| Formula | Space group | System | Theory | Result |
|---|---|---|---|---|
| ScZnGaIn | Pmmm | - | mBEEF | volume 18.6 Å³/atom |
| orthorhombic SnLi2K2Te4 | Fmm2, no. 42 | +3.6% equibiaxial strain in (001) | r2SCAN+D3(BJ)-ATM | calculated band gap 1.46 eV |